Computed values

We ran transition-state theory on HSE06-D3(BJ)//r2SCAN+rVV10 on the reaction [C6H13S]* + Hf(NMe2)4 → NMe2* + [C6H13S]Hf(NMe2)3 (Hf(NMe2)4 = tetrakis(dimethylamido)hafnium) at a full inhibitor layer of hexanethiol (bound by HexSH + OH* → C6H13S* + H2O; 4.2 per nm²) on a-HfO2 with a surface OH coverage of 6.7 per nm² (1.19 nm² cell, gas at 10 Pa) (remark: not checked against measurements; from a constrained structure, not a true saddle; in the adsorbed product the ligand only bridges to the surface; one patch of a glass that a learned potential made; the constraint may raise the top; the products lie above the transition state; the separated products may be too high; with estimated vibrations) and found that its log10 of the net rate per site in s⁻¹, ignoring competing reactions (150 °C) is -26.0, its log10 of the net rate per site in s⁻¹, ignoring competing reactions (250 °C) is -22.5 and its log10 of the net rate per site in s⁻¹, ignoring competing reactions (350 °C) is -20.2.